{"compound": "TiSi₇C₈(110) surface", "space_group": "F4̄3m", "method": "band alignment in G0W0 (on r2SCAN's bands)", "remark": "from the mean of two faces 0.9 eV apart", "ionisation energy of the most stable surface (G₀W₀) [eV]": 6.66, "G0W0 electron affinity [eV]": 3.91}
{"compound": "TlAu₂TbAs₂", "space_group": "P6₃/mmc", "system": "neutral vacant terbium site", "method": "r²SCAN", "remark": "4f moments left out", "net moment change per monovacancy (ΔM_vac) [Bohr magnetons]": 0.00}
{"compound": "AgPt", "space_group": "P4/mmm", "method": "r²SCAN", "average volume per atom [A^3/atom]": 16.2}
{"compound": "AuTa₃", "space_group": "R3̄m", "method": "r²SCAN", "ΔEf [eV per atom]": 0.04}
{"compound": "GaIrRuTi", "space_group": "F4̄3m", "method": "r²SCAN", "magnetization M [Bohr magnetons per atom]": 0.00}
{"compound": "Ga₄Cd₂Cu₅Na(101) surface", "space_group": "P4/mbm", "method": "r²SCAN", "surface energy [J/m²]": 0.80}
{"compound": "SrSc2O4", "space_group": "Cmcm", "system": "N on O's site", "method": "the study of a defect (r2SCAN, along one configuration coordinate)", "total Huang-Rhys (HR) factor of the defect centre": 19.8, "acceptor emission bandwidth at RT [eV]": 0.67}
{"compound": "Hg₂SO₃F₄", "space_group": "P2₁/c", "method": "HSE06+D3", "average volume per atom [A^3/atom]": 14.0}